Simulation summary

compound & system & theory & remark & result \\
\hline
freestanding (100)-oriented HfO2 thin film 8 cation layers thick, cut from the ferroelectric orthorhombic Pca2_1 phase & c as the polar axis, uptake of 2 H2O per surface in a 25 Å² cell & r²SCAN+rVV10 & the same calculation in HSE06 missed its lab check; sensitive to the arrangement of H; the k-mesh can miss a band edge & ionization energy from the bulk VBM averaged over both surfaces 6.25 eV \\
freestanding (111)-oriented ZrO2 thin film 5 cation layers thick, cut from the ferroelectric orthorhombic Pca2_1 phase & P along c, 1 F⁻ adsorbed on the P+ surface and 1 F substituting for O on the P− surface per 46 Å² & one-shot HSE06 on r²SCAN+rVV10 orbitals and geometries & not checked against measurements; the k-mesh can miss a band edge & IP of the P+ surface 8.10 eV; ionization energy of the negative polar surface 7.75 eV; P+ surface electron affinity 2.62 eV; P− surface electron affinity 2.27 eV; computed bandgap (counting any surface states) 5.48 eV \\
a free-standing (100) film of 8 cation layers cut from rock salt (Fm-3m) MgO & 2×2 cell, with 5 H2O taken up on each face per 35 Å² cell & r²SCAN+rVV10 & not checked against measurements; some molecules are loosely bound and turn easily; sensitive to the arrangement of H; the k-mesh can miss a band edge & ionisation energy (mean of both faces) 4.58 eV; χ (mean of both faces) 0.63 eV; computed bandgap (counting any surface states) 3.95 eV \\
vacuum-separated Hf0.5Zr0.5O2 (001) slab containing 6 cation planes and constructed from the antipolar orthorhombic structure (space group Pbca) & bare slab biaxially strained by +1.5%, Hf and Zr on alternating cation planes, indices based on a 10.0 × 5.2 × 5.1 Å unit cell & r²SCAN+rVV10 & the same calculation in HSE06 missed its lab check; the k-mesh can miss a band edge & ionization energy from the bulk VBM averaged over both surfaces 8.29 eV \\